Calculated properties

compound	case	method	remark	electronic energy difference (triplet minus singlet) [eV]
gaseous PtO(OH)2	name: dihydroxooxoplatinum	PBE0-D3(BJ)//ωB97X-D3(BJ)	-	0.32
gaseous Pd(O2CH)⁺	singlet, cation of: (formato)palladium	r²SCAN-D4//ωB97X-D3(BJ)	-	0.22
gaseous Rh(hfac)(CO)	name: carbonyl(hexafluoroacetylacetonato)rhodium	ωB97M-V//ωB97X-D3(BJ)	-	0.36
gaseous Hf(MeCp)Me	name: methyl(methylcyclopentadienyl)hafnium	ωB97M-V//ωB97X-D3(BJ)	spin-contaminated	0.27
gaseous Ta(NtBu)(OH)	name: (tert-butylimido)(hydroxo)tantalum	ωB97M-V//ωB97X-D3(BJ)	spin-contaminated	0.46
gaseous IrOF	name: fluorooxoiridium	r²SCAN-D4//ωB97X-D3(BJ)	-	0.65
gaseous MoCp2F2	name: bis(cyclopentadienyl)difluoromolybdenum	B2GP-PLYP-D3(BJ)//ωB97X-D3(BJ)	-	0.67
gaseous Hf(MeCp)Me(OMe)⁻	singlet, anion of: methoxo(methyl)(methylcyclopentadienyl)hafnium	ωB97M-V//ωB97X-D3(BJ)	more diffuse functions might bind the anion more	0.45